Calculated properties

At the r2SCAN meta-GGA level, magnesium scandium sulfide thiospinel shows a density of 2.66 g/cm³, an energy above competing phases of -15 meV/atom and a cohesive energy of 5.13 eV/atom.
At the r²SCAN+U level, Mg2NiIrO6 (R3) shows a density of 6.41 g/cm³ and an energy above competing phases of 33 meV/atom.
At the r²SCAN+rVV10 level, Li3Ga7 (R-3m) shows a density of 4.88 g/cm³, an energy above competing phases of 32 meV/atom, a cohesive energy of 2.84 eV/atom and a states at Fermi level of 0.36 per eV per atom.
According to r²SCAN+rVV10, In2Te5 (C2/m) has a density of 5.94 g/cm³, an energy above competing phases of -6 meV/atom and a cohesive energy of 2.85 eV/atom.